Computed values

DFT-r2SCAN run on Al segregated at the Σ3 (112)[1-10] symmetric tilt grain boundary in fcc Rh, preferred segregation site, areal solute density 1/0.71 nm⁻² finished: nearest Rh neighbour distance from the Al solute = 2.57 Å, Q_Bader(Al solute) = 2.12 e, Voronoi cell volume of the Al solute = 13.6 Å³